DFT results

formula, space group, system, theory, result
ZrNi2Si2, P4/nmm, -, r2SCAN meta-GGA, mean density of states in a window of roughly ±0.4 eV centred on EF 0.449 states/eV per atom
Ti10Ga3As3, P-62m, -, r2SCAN meta-GGA, mean density of states in a window of roughly ±0.4 eV centred on EF 0.688 states/eV per atom
TaMo2W6, Imm2, -, DFT (PBEsol), mean density of states in a window of roughly ±0.4 eV centred on EF 0.425 states/eV per atom; TaW8–TaMo8 mixing energy (I4/mmm endmembers as reference) -8.641 meV per atom
Sc3CoAg2, Cmmm, -, HSE06 hybrid DFT, mean density of states in a window of roughly ±0.4 eV centred on EF 0.547 states/eV per atom
W7Nb, "P4/mmm, #123", "substitutional Ti impurity at the W site (site 4 of 4), 1 in 28", DFT (PBEsol), mean density of states in a window of roughly ±0.4 eV centred on EF 0.416 states/eV per atom
Pd8Zn2P, P4/mmm, "neutral Zn vacancy, 44-atom cell", r2SCAN+D3(BJ)-ATM, mean density of states in a window of roughly ±0.4 eV centred on EF 0.670 states/eV per atom
Al4NiRh2Ru, "Amm2, #38", -, DFT (PBEsol), mean density of states in a window of roughly ±0.4 eV centred on EF 0.310 states/eV per atom
ordered PtSe1.5Te0.5, "P2/m, #10", -, MS-PBEl, mean density of states in a window of roughly ±0.4 eV centred on EF 0.274 states/eV per atom
Rh5Pt7, C2/m, "Pd substituting for Pt (next to 6 Pt and 6 Rh), 1 in 21", HSEsol, mean density of states in a window of roughly ±0.4 eV centred on EF 1.113 states/eV per atom
Mg2NiSi, P63/mmc, "(10-10) surface, 3.5 Å film", r2SCAN+rVV10, mean density of states in a window of roughly ±0.4 eV centred on EF 0.409 states/eV per atom
Hf3AlN, Cmcm, "Co substituting for Al, 1 in 6", DFT (PBEsol), mean density of states in a window of roughly ±0.4 eV centred on EF 0.568 states/eV per atom
Sn3Y10As3, "P-62m, #189", -, AM05, mean density of states in a window of roughly ±0.4 eV centred on EF 0.750 states/eV per atom
Zn4Mg6Ba, "P-6m2, #187", -, r2SCAN+D3(BJ), mean density of states in a window of roughly ±0.4 eV centred on EF 0.385 states/eV per atom
Co3Rh, "Pm-3m, #221", "substitutional Cu impurity at the Rh site, 1 in 8", DFT (PBEsol), mean density of states in a window of roughly ±0.4 eV centred on EF 1.329 states/eV per atom; spin polarization near EF -37.68 %; total spin magnetic moment of the cell 44.59 Bohr magnetons; largest on-site spin moment 1.741 Bohr magnetons
Zr2Si, "I4/mcm, #140", "substitutional Mn impurity at the Zr site, 1 in 16", DFT (PBEsol), mean density of states in a window of roughly ±0.4 eV centred on EF 0.623 states/eV per atom; spin polarization near EF 7.64 %; total spin magnetic moment of the cell 1.508 Bohr magnetons; largest on-site spin moment 2.623 Bohr magnetons
MnCd3S2Se2, "C2/m, #12", -, vdW-DF2, mean density of states in a window of roughly ±0.4 eV centred on EF 0.213 states/eV per atom; spin polarization near EF 55.69 %; largest on-site spin moment 4.204 Bohr magnetons
MgPd14In, P4/mmm, "neutral B interstitial, 32-atom cell", r2SCAN meta-GGA, mean density of states in a window of roughly ±0.4 eV centred on EF 0.956 states/eV per atom
Au6Mg, "P4/mmm, #123", "neutral missing Au atom (12-fold site), 28-atom cell", vdW-DF-cx, mean density of states in a window of roughly ±0.4 eV centred on EF 0.278 states/eV per atom
AlIn2Te4, "I-42m, #121", -, optB88-vdW, mean density of states in a window of roughly ±0.4 eV centred on EF 0.396 states/eV per atom
La4Ga3Al, Pmm2, -, DFT (PBEsol), mean density of states in a window of roughly ±0.4 eV centred on EF 1.107 states/eV per atom
La10In3Sb3, P-62m, "neutral In-on-La antisite (14-fold site), 32-atom cell", HSE06 hybrid DFT, mean density of states in a window of roughly ±0.4 eV centred on EF 0.808 states/eV per atom
ordered LaNi2In0.5Ga1.5, "P-4m2, #115", "neutral La self-interstitial, 30-atom cell", r2SCAN meta-GGA, mean density of states in a window of roughly ±0.4 eV centred on EF 0.584 states/eV per atom
Ca2Rh3P, R-3m, "neutral Ca vacancy, 24-atom cell", HSE12s, mean density of states in a window of roughly ±0.4 eV centred on EF 0.344 states/eV per atom
Zr4PtCu, P4/mmm, -, HSE03, mean density of states in a window of roughly ±0.4 eV centred on EF 0.565 states/eV per atom